Computed values

| compound | system | functional | remark | ²H quadrupole coupling constant C_Q [MHz] | asymmetry parameter η of the electric field gradient tensor |
|---|---|---|---|---|---|
| amorphous InGaZnO4 (cooled at 270 K/ps) | H atom (of a hydroxyl; nearest O at 0.974 and 1.82 Å; its O has Ga at 1.86 Å (which has 4 O)) at interstitial H (charge -1; as a hydroxyl; nearest metals Ga at 2.2 Å, Ga at 2.3 Å, Ga at 2.6 Å, Zn at 2.7 Å and Ga at 2.8 Å) | r2SCAN | such values missed their lab check, which had only other elements; a learned potential made the glass; metals trap two of the electrons, and in HSE06 such forms are almost never as stable as charge +1; includes a lasting rearrangement of the glass | 0.263 | 0.12 |